DFT results

Calculations on H₂PO₄⁻-mediated hydrolysis of the Si–O linkage in the SiO₂ model compound Si(OH)₂F-OSi(OH)₃ under aqueous conditions (plus 3 explicit H2O, etchant conc. 1 M, proceeding associatively on a path other than the lowest found) with LC-ωPBE-D3(BJ)/SMD//B3LYP-D4 (remark: this method missed its lab check) yield a Gibbs energy barrier at 25 °C (largest rise from the reactants or any minimum reached first) of 61.2 kJ/mol.
With r2SCAN-D4//PBE0-D3(BJ), we obtain for the gas-phase reaction GeH2 → GeH + H a bond dissociation enthalpy at 298 K of 281.8 kJ/mol.
With r2SCAN-D4/SMD//B3LYP-D4 with 12 explicit outer waters, we obtain for the substitution of C₃H₃N₂⁻ for H₂O in aqueous [Au(H₂O)₄]³⁺ to form [Au(C₃H₄N₂)(OH)(H₂O)₂]²⁺ (ligand, in any protonation state: imidazole) (remark: the same calculation in ωB97M-V/SMD missed its lab check; the method's mean absolute error on like measurements is 1.9 log units) a log10 of the binding constant at 25 °C of 29.1.
With r2SCAN+rVV10, we obtain for Ce-doped antipolar orthorhombic Pbca Hf₀.₅Zr₀.₅O₂ with 25% of the cation sites occupied by Ce (fully relaxed Hf₁₂Zr₁₂Ce₈O₆₄ supercell, one special quasi-random structure) an effective coordination number of O of 3.4 and a mean bond length of O of 2.173 Å.
Calculations on a free-standing (101) slab of polar orthorhombic (Pca21) Hf₀.₅Zr₀.₅O₂ with 8 cation layers (polar c axis, alternating Hf and Zr planes, relaxed in-plane lattice parameters, as-cut areas used, clean surfaces labeled by the as-cut polarization) with r2SCAN+rVV10 (remark: not checked against measurements; the film left that phase as it relaxed, and what it became depends on the search) yield a spacing between cation layers 7 and 8 (counted from the polarization's positive face) of 1.784 Å.
With HSE, we obtain for interstitial O in amorphous InGaZnO4 (cooled at 270 K/ps) (at a site where it rests at charge 0 as a peroxide ion, with O bonded to Ga at 2.10 Å, In at 2.19 Å, Ga at 2.28 Å, and O bonded to In at 2.22 Å, In at 2.24 Å) (remark: a learned potential made the glass; not checked against measurements, and a related check on crystals missed; the RPA puts such levels lower in energy; one site in one model; includes a lasting rearrangement of the glass) a transition level below conduction band (0/-2) of 1.16 eV.
With r2SCAN+rVV10, we obtain for a surface Mo atom (bonded to H and 10 Mo, and to O of the adsorbate; 0.1 Å above the adsorbate-free surface's top heavy atom) beside reacted MeOH (split into CH3O (on Mo) and H (on Mo)) on bare Mo(110) (coverage 0.89 per nm²) (remark: other products may be lower) a bond length Mo-H of 1.92 Å, a shortest bond length Mo-Mo of 2.69 Å, a longest bond length Mo-Mo of 3.13 Å and a bond length Mo-O (to the adsorbate) of 2.21 Å.
With r2SCAN with spin–orbit coupling + Boltzmann transport with a constant mean free path, we obtain for Ca₅Pd₂ (C2/c, monoclinic) (r2SCAN-relaxed structure, b < c < a) (remark: not checked against measurements) a transverse orbital magnetoresistance Δρ/ρ (averaged over three axes, with field times mean free path at 100 T nm) of 4.6 %, a transverse orbital magnetoresistance Δρ/ρ (averaged over three axes, with field times mean free path at 1000 T nm) of 99 %, a longitudinal orbital magnetoresistance Δρ/ρ (averaged over three axes, with field times mean free path at 100 T nm) of 2.7 % and a longitudinal orbital magnetoresistance Δρ/ρ (averaged over three axes, with field times mean free path at 1000 T nm) of 49 %.